{"formula": "Cd₃SeTe₂", "sg": "P3̄m1", "xc": "SCAN", "calculated energy band gap [eV]": 0.00}
{"formula": "In₃B₃N₄P₂", "sg": "Amm2", "xc": "vdW-DF-cx", "calculated energy band gap [eV]": 0.00}
{"formula": "SrSn3Ti4O12", "sg": "Amm2", "case": "-0.5% uniaxial strain along [010]", "xc": "HSE06", "calculated energy band gap [eV]": 2.38}
{"formula": "TiZrV₂Se₈", "sg": "P2/m", "case": "under an applied pressure of 1 GPa", "xc": "PBEsol+DMFT", "calculated energy band gap [eV]": 0.00}